Calculated properties

r2SCAN meta-GGA gives La2MoSiO8 in P21/c a Bader volume averaged over La sites of 17.8 Å³, a Bader volume averaged over Mo sites of 9.8 Å³, a Bader volume averaged over Si sites of 2.8 Å³ and a Bader volume averaged over O sites of 14.0 Å³.

r2SCAN meta-GGA predicts that Y$_3$RhPt$_2$ in Cmmm has an interband imaginary permittivity ε″ at 3 eV of 6.0 and an interband imaginary permittivity ε″ at 5 eV of 11.